NH₂/NH-terminated β-Si₃N₄(0001) (6.0 NH₂/nm², 6.0 NH/nm²), etch step (*N)2SiF2 + MeOH(g) → (*N)SiF2(OCH3) + *NH (MeOH breaking the Si-N back bond; once the site has reacted with 1 HF; the site also has a dative bond to *NH2), in-plane cell area of 1.50 nm² / HSE06-D3(BJ)//r²SCAN+rVV10 / calculated Eg of the thin slab before reaction, surface states included 4.39 eV / slab valence band maximum (VBM) including surface states, relative to vacuum, before reaction -5.19 eV / LUMO level of the slab before the etch step (E_vac = 0) -0.80 eV / calculated electronic gap of the thin slab model at the TS geometry, counting surface states 3.90 eV
amorphous SiO₂ surface bearing 4.1 OH per square nanometer, etch step (*O)Si(OH)3 + H2O(g) → *OH + Si(OH)4(g) (H2O breaking the last Si-O back bond, with a neighbouring group of the surface as the proton's relay; once the site has reacted with 2 H2O), Si site, reactant r(Si-O) = 1.61, 1.61, 1.63, 1.65 Å, rupture of the 1.63 Å bond, A_cell = 1.45 nm² / HSE06-D3(BJ)//r²SCAN+rVV10 (remark: one patch of a glass that a learned potential made; one site of one small amorphous model; the surface is metastable, as it has a lower form) / calculated Eg of the thin slab before reaction, surface states included 7.34 eV / slab valence band maximum (VBM) including surface states, relative to vacuum, before reaction -8.98 eV / LUMO level of the slab before the etch step (E_vac = 0) -1.64 eV / calculated HOMO–LUMO gap of the thin slab after the step (including surface states, any gaseous product removed) 7.36 eV / highest occupied energy level of the slab relative to vacuum after the reaction step and removal of any gaseous product -9.39 eV / position of the slab's lowest empty electronic level after the step and loss of any gaseous product (vacuum level set to zero) -2.02 eV
(2×1)-reconstructed Si(100) surface with each dimer atom capped by a single F, etch step (*Si)2(*SiF)SiF + F2(g) → (*Si)2SiF2 + *SiF2 (F2 breaking the Si-Si dimer bond; biaxially strained by -2%), in-plane cell area of 1.14 nm² / r²SCAN+rVV10 (remark: its k-points omit Γ, so the gap may be too wide) / calculated Eg of the thin slab before reaction, surface states included 1.41 eV / calculated HOMO–LUMO gap of the thin slab after the step (including surface states, any gaseous product removed) 1.37 eV
Si₀.₅Ge₀.₅(100)(2×1) with two H per dimer (one on each atom), etch step (*Ge)2(*GeH)Si(OH) + H2O(g) → (*Ge)2Si(OH)2 + *GeH2 (H2O breaking the Si-Ge dimer bond), cleavage of the 2.46 Å bond of the Si initially coordinated by O at 1.66 Å and Ge at 2.39, 2.39 and 2.46 Å, cell area 1.22 nm² / HSE06-D3(BJ)//r²SCAN+rVV10 (remark: its k-points omit Γ, so the gap may be too wide; one random arrangement of the alloy) / calculated Eg of the thin slab before reaction, surface states included 2.03 eV / slab valence band maximum (VBM) including surface states, relative to vacuum, before reaction -5.14 eV / LUMO level of the slab before the etch step (E_vac = 0) -3.10 eV / calculated electronic gap of the thin slab model at the TS geometry, counting surface states 2.05 eV / calculated band gap of the thin slab with adsorbed products, including surface states 2.07 eV
bare (110)-oriented GaAs substrate, etch step HCl(g) → Cl (on 1 Ga) + H (on 1 As) (HCl splitting its H-Cl bond, starting over Ga and As), in-plane cell area of 1.35 nm² / HSE06-D3(BJ)//r²SCAN+rVV10 (remark: its k-points omit Γ, so the gap may be too wide) / calculated Eg of the thin slab before reaction, surface states included 2.02 eV / slab valence band maximum (VBM) including surface states, relative to vacuum, before reaction -5.70 eV / LUMO level of the slab before the etch step (E_vac = 0) -3.68 eV / calculated electronic gap of the thin slab model at the TS geometry, counting surface states 2.04 eV / calculated band gap of the thin slab with adsorbed products, including surface states 2.05 eV
hydrogen-terminated germanium (111) with one Ge-H bond per top-layer atom, etch step F2(g) → F (on the site's neighbour Ge and a further Ge) + F (on the site's own Ge), with the surface's Ge-Ge parted (the first reaction of F2 near the Ge-Ge back bond of (*Ge)3GeF), in-plane cell area of 1.25 nm² / HSE06-D3(BJ)//r²SCAN+rVV10 (remark: its k-points omit Γ, so the gap may be too wide) / calculated Eg of the thin slab before reaction, surface states included 1.81 eV / slab valence band maximum (VBM) including surface states, relative to vacuum, before reaction -5.18 eV / LUMO level of the slab before the etch step (E_vac = 0) -3.36 eV / calculated band gap of the thin slab with adsorbed products, including surface states 1.83 eV
bare surface of noncrystalline InGaZnO₄, etch step CF3I(g) → CF3 (on 1 O) + I (on 2 Zn) (CF3I breaking its C-I bond), in-plane cell area of 1.16 nm² / HSE06-D3(BJ)//r²SCAN+rVV10 (remark: one patch of a glass that a learned potential made) / calculated Eg of the thin slab before reaction, surface states included 2.99 eV / slab valence band maximum (VBM) including surface states, relative to vacuum, before reaction -8.03 eV / LUMO level of the slab before the etch step (E_vac = 0) -5.04 eV / calculated electronic gap of the thin slab model at the TS geometry, counting surface states 2.23 eV / calculated band gap of the thin slab with adsorbed products, including surface states 2.82 eV
alpha-Al₂O₃ (0001) after chlorination, with 5.1 singly coordinated Cl and 5.1 bridging OH per nm², etch step *AlCl + *O + HF(g) + H2O(g) → *AlCl-F + *O-H + H2O(g) (HF splitting its H-F bond over AlCl and O, with H2O as the proton's relay), in-plane cell area of 1.37 nm² / HSE06-D3(BJ)//r²SCAN+rVV10 (remark: the saddle covers only a later part of the step) / calculated electronic gap of the thin slab model at the TS geometry, counting surface states 6.77 eV
clean Si(001)-2×1, strained by −3.0% in its plane, reaction Sb (adatom) + Si (top layer) → Sb (top layer) + Si (adatom) (incorporation of an adatom), simulation cell of area 2.22 nm² / HSE06-D3(BJ)//r²SCAN+rVV10 (remark: its k-points omit Γ, so the gap may be too wide) / calculated gap of the thin slab with its surface states (with Sb as an adatom) 1.06 eV / highest occupied level of the slab (with Sb as an adatom, relative to vacuum) -5.36 eV / lowest unoccupied level of the slab (with Sb as an adatom, relative to vacuum) -4.30 eV / calculated gap of the thin slab with its surface states (with Sb in the top layer, and the Si atom that it displaced as an adatom nearby) 1.14 eV / highest occupied level of the slab (with Sb in the top layer, and the Si atom that it displaced as an adatom nearby, relative to vacuum) -5.41 eV / lowest unoccupied level of the slab (with Sb in the top layer, and the Si atom that it displaced as an adatom nearby, relative to vacuum) -4.28 eV
clean Si(001)-2×1, strained by −3.0% in its plane, neutral C atom on Si's site, simulation cell of area 2.22 nm² / HSE06-D3(BJ)//r²SCAN+rVV10 (remark: its k-points omit Γ, so the gap may be too wide) / calculated gap of the thin slab with its surface states (with C in the fourth atomic layer (under a dimer row)) 1.04 eV / highest occupied level of the slab (with C in the fourth atomic layer (under a dimer row), relative to vacuum) -5.43 eV / lowest unoccupied level of the slab (with C in the fourth atomic layer (under a dimer row), relative to vacuum) -4.38 eV / calculated gap of the thin slab with its surface states (with C in the sixth atomic layer) 1.09 eV / highest occupied level of the slab (with C in the sixth atomic layer, relative to vacuum) -5.45 eV / lowest unoccupied level of the slab (with C in the sixth atomic layer, relative to vacuum) -4.37 eV
monolayer MoS2, with one top S in 16 missing, etch step SOCl2(g) → Cl (on 3 Mo) + SOCl (near the surface, with no covalent bond to it) (SOCl2 breaking its S-Cl bond), in-plane cell area of 1.40 nm² / HSE06-D3(BJ)//r²SCAN+rVV10 (remark: its k-points omit Γ, so the gap may be too wide; the path was followed in a higher electronic state) / calculated band gap of the thin slab with adsorbed products, including surface states 1.06 eV